DFT results

compound, space group, functional, result, expt.
SiO2, I-43m, r²SCAN, shear modulus of elasticity 24 GPa; modulus of elasticity 51 GPa, "SiO2 (amorphous, fused quartz): shear modulus 31 GPa (293 K), Young's modulus 72.4 GPa"
ScOBr, "Pmmn, No. 59", r2SCAN+rVV10, density 3.87 g/cm^3; energy above the lowest-energy combination of other phases -35 meV/atom; atomization energy per atom 5.93 eV per atom, -
Ruddlesden-Popper Ba2SnO4, "I4/mmm, No. 139", HSE06, calculated band-gap energy 4.4 eV, -
NaFe2O2N, "Cc, No. 9", r²SCAN, total magnetic moment per atom 0.0 μB per atom, -